Calculated properties

Q: What does transition-state theory on optB88-vdW//r²SCAN+rVV10 give for the reaction benzaldehyde → C7H6O(CH3)* (in which the surface's Si-C bond parts, with what it took from the surface in brackets) on methylated amorphous SiO2 (a model of SiOCH), with 2.8 Si-CH3 and 1.4 OH per nm² (1.45 nm² cell, gas at 10 Pa) (remark: r2SCAN+rVV10 missed its lab check on sticking probabilities; a lower, reacted state exists; one patch of a glass that a learned potential made; the slab may have a lower form; with estimated vibrations)?
A: The base-10 logarithm of the unimolecular rate constant from the adsorbed state in s⁻¹ at 250 °C is -17.1.

Q: What does transition-state theory on ωB97M-V//r²SCAN+rVV10 give for the reaction N-H* + HfCp2Me2 → N-Hf(C5H5)2Me* + CH4 (HfCp2Me2 = bis(cyclopentadienyl)dimethylhafnium) at a full inhibitor layer of acetylacetone (enol) (bound by Hacac + NH2* → C5H7O2* + NH3; 3.4 per nm²) on amorphous Si3N4 with 4.3 NH2 and 4.3 NH per nm² (1.16 nm² cell, gas at 10 Pa) (remark: not checked against measurements; from a constrained structure, not a true saddle; its edge-sharing tetrahedra may be unusually reactive; one patch of a glass that a learned potential made; the slab has a lower form; with estimated vibrations)?
A: The base-10 logarithm of the unimolecular rate constant from the adsorbed state in s⁻¹ at 250 °C is -67.1.